Compound	Symmetry	System	Theory	Result
Ti3Ta3C4Si2	P-3m1	neutral C self-interstitial, 48-atom supercell, elemental reference states	PBEsol	formation energy 0.58 eV
(101)-oriented U2O2Te surface	I4/mmm	film thickness 7.4 Å	PBEsol+SOC	surface energy 1.11 J/m²
TiP2O6F2	P-3	P-site Si, 1/6 substitution	r²SCAN+D3(BJ)	lattice constant a 5.262 Å; lattice constant c 5.866 Å; mean distance from the doped site to its 4 nearest neighbours 1.600 Å; change in volume per atom -0.400 %
CuTa2O6 (copper(II) tantalate)	Imm2	(100) facet, film thickness 5.7 Å	HSEsol	largest spin moment on one atom 0.724 μB